r2SCAN+rVV10 predicts that a Ge dangling bond with mixed back-bonding (two O, one Ge) near GeO2-covered Ge(001), model 2 (1.1 Å into the amorphous GeO2 from interface 1, total charge 0, reaction: Ge• + HF → Ge-F + H) (remark: one path at one site in one model; an end point may not be fully relaxed; not checked against measurements) has an energy of the final state with respect to the neutral dangling bond plus free HF of 0.62 eV and an asymptotic reaction energy (separated reactants to separated products) of 0.79 eV.

HISS predicts that a dangling bond of N3≡Ga• type near the SiO2 interface with both polar faces of Al0.25Ga0.75N (0.6 Å into the Al0.25Ga0.75N from interface 1, the metal face, (0001), of Al0.25Ga0.75N against SiO2, total charge 0, reaction: Ga• + HF → Ga-F + H) (remark: one path at one site in one model; the released atom ends up bonded, not free; an end point may not be fully relaxed; the path dips below its end; not checked against measurements) has an energy of the final state with respect to the neutral dangling bond plus free HF of -1.66 eV.